Calculated properties

crystal; case; theory; remark; ΔETS relative to the clean surface (gas-phase reference for both) [eV]
(CH₃)₂NNH₂* dissociation into N(CH₃)₂* and NH₂* on Mo(110) with 10.7 preadsorbed NH per nm²; cell cross-section 1.12 nm^2; r²SCAN+rVV10//rev-vdW-DF2; "the same calculation in rev-vdW-DF2 missed its lab check on clean surfaces' barriers; it binds differently on the clean surface; further bonds break past the saddle"; 1.59
H₂O* dissociation to OH* and H* on the Ir(211) surface with 1.6 preadsorbed EtCp ligands per nm²; cell cross-section 1.82 nm^2; optB88-vdW//rev-vdW-DF2; "the same calculation in rev-vdW-DF2 missed its lab check on clean surfaces' barriers; the clean surface's cell may differ in width"; -0.04
reaction chd* → cyclo[CH2CHCHCHCHCH]* + H* on Ru(0001) precovered with 1.9 chd per nm²; 1.59 nm² cell, chd: 1,3-cyclohexadiene; RPBE//rev-vdW-DF2; the clean surface's cell may differ in width; 0.89
Si₂Cl₆* → SiCl₂SiCl₃* + Cl* on Co/Si-terminated CoSi(100) with 1.9 (Cp) per nm² already adsorbed; cell cross-section 1.56 nm^2; r²SCAN+rVV10//rev-vdW-DF2; "the same calculation in rev-vdW-DF2 missed its lab check on clean surfaces' barriers; the slab's lower magnetic state isn't used; the clean surface's value is doubtful; the clean surface's cell may differ in width"; -0.17
the reaction RhCl3* → RhCl2* + Cl* on Si-terminated MnP-type RhSi(011) (axes b < a < c) precovered with 12.6 Si per nm²; 1.58 nm² cell; rev-vdW-DF2; "this method missed its lab check on clean surfaces' barriers; the surface itself rearranges; the layer rearranges into a higher form than its reference, and a lower one may exist; the search may have missed a lower arrangement of the layer; only an estimate, as no saddle converged; the clean surface's value is doubtful"; -1.25
reaction Ni(CH2CHCH2)(Cp)* → Ni(CH2CHCH)(Cp)* + H* on Al/Ni-terminated NiAl(110) precovered with 3.0 (Cp) per nm²; cell cross-section 1.64 nm^2; optB88-vdW//rev-vdW-DF2; "the same calculation in rev-vdW-DF2 missed its lab check on clean surfaces' barriers; the barrier may be too high, as the path starts above the reactants' lowest state; the clean surface was searched harder than the layer; the clean surface's cell may differ in width"; 0.57
the reaction MoF5* → MoF4* + F* on Si-terminated tetragonal MoSi2(112) precovered with 5.6 I per nm²; 1.24 nm² cell; rev-vdW-DF2; "this method missed its lab check on clean surfaces' barriers; the surface itself rearranges; the layer rearranges into a higher form than its reference, and a lower one may exist; the search may have missed a lower arrangement of the layer; it binds differently on the clean surface; further bonds break past the saddle"; 2.11
SiHCl₃(ads) → SiCl₃(ads) + H(ads) on Si-terminated Mo₃Si(110), PF₃-precovered at 3.7 nm⁻²; cell cross-section 1.35 nm^2; rev-vdW-DF2; "this method missed its lab check on clean surfaces' barriers; it binds differently on the clean surface; the clean surface's value is doubtful"; 0.37
reaction (CH3)2NNH2* → N(CH3)2* + NH2* on Rh(111) precovered with 1.3 hfac per nm²; 1.57 nm² cell, hfac: hexafluoroacetylacetonate; rev-vdW-DF2; "this method missed its lab check on clean surfaces' barriers; the clean surface's cell may differ in width"; -0.25
reaction Ru(chd)(CO)3* → Ru(chd)(CO)2* + CO* on Ru/Si-terminated CsCl-type RuSi(110) precovered with 12.9 Si per nm²; 1.7 nm² cell, chd: 1,3-cyclohexadiene; RPBE//rev-vdW-DF2; "the clean surface was searched harder than the layer; it binds differently on the clean surface"; 1.54
reaction SiH2I2* → SiH2I* + I* on Si-terminated PtSi(011) (axes b < a < c) precovered with 3.8 CH3 per nm²; cell cross-section 1.58 nm^2; rev-vdW-DF2; "this method missed its lab check on clean surfaces' barriers; it binds differently on the clean surface"; 0.02
surface reaction Al(C₂H₅)₃(ad) → Al(C₂H₅)₂(ad) + C₂H₅(ad) on Al-terminated Al₃Ta(110) after deposition of 17.2 Al atoms/nm²; cell cross-section 1.4 nm^2; rev-vdW-DF2; "this method missed its lab check on clean surfaces' barriers; the surface itself rearranges; the clean surface's value is doubtful"; 0.60
reaction Si2H6* → SiH3SiH2* + H* on Si-terminated IrSi(011) (axes b < a < c) precovered with 4.4 PF3 per nm²; cell cross-section 1.57 nm^2; rev-vdW-DF2; "this method missed its lab check on clean surfaces' barriers; the saddle has no imaginary mode on a rigid slab; it binds differently on the clean surface"; 0.03
reaction Ni(CH2CHCH2)(Cp)* → Ni(cyclo[CCHCHCHCH])(CH2CHCH2)* + H* on Ni-terminated δ-Ni2Si(100) (axes b < a < c) precovered with 1.9 CH2CHCH2 per nm²; cell cross-section 1.05 nm^2; optB88-vdW//rev-vdW-DF2; "the same calculation in rev-vdW-DF2 missed its lab check on clean surfaces' barriers; the barrier may be too high, as the path starts above the reactants' lowest state; it binds differently on the clean surface"; 0.89
Si₂H₆* → 2 SiH₃* over Br-covered, Si-terminated NbSi₂(101̄2) at an Br density of 6.5 nm⁻²; cell cross-section 1.53 nm^2; r²SCAN+rVV10//rev-vdW-DF2; "the same calculation in rev-vdW-DF2 missed its lab check on clean surfaces' barriers; the surface itself rearranges; the layer rearranges into a higher form than its reference, and a lower one may exist; only an estimate, as no saddle converged; it binds differently on the clean surface; the clean surface's value is doubtful"; 2.24
decomposition of adsorbed Si₂H₆ to adsorbed SiH₃SiH₂ and adsorbed H on silicon-terminated C54 TiSi₂(111) with 5.9 preadsorbed iodine atoms per square nanometer; cell cross-section 1.36 nm^2; rev-vdW-DF2; "this method missed its lab check on clean surfaces' barriers; the layer has a lower arrangement that the search missed; the surface itself rearranges; the layer rearranges into a higher form than its reference, and a lower one may exist; it binds differently on the clean surface"; 0.77
the reaction Ni(CO)4* → Ni(CO)3* + CO* on Ni/Si-terminated NiSi(111) precovered with 3.5 CH3 per nm²; 1.16 nm² cell; RPBE//rev-vdW-DF2; "the layer rearranges into a higher form than its reference, and a lower one may exist; it binds differently on the clean surface; the clean surface's value is doubtful"; 0.86
the reaction Ru(chd)(CO)3* → Ru(CO)3* + chd* on Al-terminated RuAl(100) precovered with 4.3 C2H5 per nm²; 1.61 nm² cell, chd: 1,3-cyclohexadiene; RPBE//rev-vdW-DF2; "the clean surface's value is doubtful; it binds differently on the clean surface"; 1.76
dissociation of adsorbed Al(CH₃)₂Cl into adsorbed Al(CH₃)₂ and Cl on CO-precovered Al/Co-terminated CoAl(110) (6.6 CO/nm²); cell cross-section 0.91 nm^2; RPBE//rev-vdW-DF2; "it binds differently on the clean surface; the clean surface's value is doubtful"; 1.53